PBEsol ΔSCF on r2SCAN+rVV10 geometries gives a Br atom (bonded to Ta of the surface; accepting an H bond from O) of reacted HBr (split into Br (on Ta) and H (on O)) on OH-terminated amorphous Ta2O5 (4.7 OH nm⁻²) (adsorption density 0.79 nm⁻²) (remark: not checked against measurements; one small patch, and a learned potential made the glass; the surface is metastable, as it has a lower form; other products may be lower) a Br 3d5/2 core-level shift (CLS) from the line of Br bound to H in gas-phase HBr of -4.16 eV.